DFT results

InGaSTe [Pmn21], +1.5% uniaxial strain along [100]; RPBE; hole effective mass (harmonic mean over directions) 0.365 m_0